DFT results

With r2SCAN+rVV10, we obtain for Ga2HfZrSe2 in P4mm a total magnetic moment per atom of 0.00 μB per atom.

Calculations on NpCoSb2 in P4/nmm with r2SCAN yield a total magnetic moment per atom of 0.00 μB per atom.

With r2SCAN, we obtain for ScBeAlC2 in P3m1 a total magnetic moment per atom of 0.00 μB per atom.

With r2SCAN, we obtain for Ni12Sn3Sb2 in I4mm (remark: the magnetic order is undecided) a total magnetic moment per atom of 0.00 μB per atom.

With r2SCAN+rVV10, we obtain for Cd in P-3m1 a total magnetic moment per atom of 0.00 μB per atom.

Calculations on Na2WO4 in Fd-3m with r2SCAN yield a total magnetic moment per atom of 0.00 μB per atom.

Calculations on PbCdI3 in P-31m with r2SCAN+rVV10 yield a total magnetic moment per atom of 0.00 μB per atom.

With r2SCAN, we obtain for Rb2ZnSi2O6 in C2221 a total magnetic moment per atom of 0.00 μB per atom.